## SiAs, neutral vacant Si site (Vac_Si) (site 3 of 3) in a sheet, 36-atom host supercell
GGA-PBEsol results
ionisation energy: 4.95 eV

## LaCN₂F, (110) film, thickness: approx. 13 Å, indexing: ordered cell
vdW-DF3-opt2 results
calculated band gap: 2.88 eV

## Nb2Ir2GaBi (I-42d)
MS0 results
remark: doubtful: it includes the strain energy of another functional's geometry
formation energy: -0.46 eV per atom

## CuAg₄ (I4/mmm), neutral Ag on the Cu site (Ag_Cu), 25-atom host supercell
BEEF-vdW results
DOS within ~0.4 eV of EF: 0.273 states/eV per atom

## CoIr (101̄1) (R3̄m), d_slab = 9.1 Å
HSE results
remark: doubtful: it includes the strain energy of another functional's geometry
γ_surf: 2.03 J/m²

## CoFe₇B₄ (Amm2), Mn replacing Fe (Mn_Fe) (site 2 of 5), 1 out of 21
r²SCAN results
a: 7.194 Å
unit-cell parameter b: 4.220 Å
c: 7.203 Å
mean distance between the dopant and its 15 nearest neighbours: 2.503 Å
atomic volume change ΔΩ/Ω0: 0.442 %

## Al₅Ag₃ (1 1 0) (P4/mmm), d_slab = 6.1 Å
r²SCAN results
remark: doubtful
work function: 4.34 eV

## La₄As₂TeS (Imma)
r²SCAN results
cell volume per atom: 29.9 A^3/atom

## Zn₂Ni₉Sb (P4/mmm), neutral vacant Ni site (Vac_Ni) (site 2 of 4), 48-atom cell, μi = μi(pure element)
MACE-MPA-0 (machine-learned potential) results
formation enthalpy: 1.21 eV

## W₃TaS₅Se₃ (Pm), Mo replacing W (Mo_W) (next to 2 S and 4 Se), 1 out of 6
GFN1-xTB (tight binding) results
remark: doubtful: the cells may differ in a second way, such as a distortion that only some of them made, so their differences needn't come from the stated change
DOS within ~0.4 eV of EF: 0.276 states/eV per atom

## Cu₂GeS₃ (Imm2)
MACE-MPA-0 (machine-learned potential) results
cell volume per atom: 18.7 A^3/atom

## ZnCdGeO₄ (Cm), neutral vacant O site (Vac_O) (site 2 of 8), 28-atom host supercell
HSE results
calculated largest Eg near the Fermi energy: 2.474 eV
calculated energy gap between occupied and unoccupied states: 2.474 eV

## MnMo₂V₆ (0 0 1) (C2/m), d_slab = 18.9 Å
GGA-PBEsol results
DOS within ~0.2 eV of EF: 1.030 states/eV per atom

## AlRbO₂ (1 1 0) (I4̄2d), d_slab = 11.9 Å
WC results
CBM depth below vacuum: 1.34 eV

## BiIn₂SbO₈ (Immm)
DFT-LDA results
remark: doubtful: it includes the strain energy of another functional's geometry
ΔH_mix relative to InBiO₄ (Cmmm) and InSbO₄ (Cmmm): 1.844 meV atom⁻¹

## SrB₆ (1 1 0) (Pm3̄m), d_slab = 11.8 Å
r²SCAN results
γ_surf: 3.04 J/m²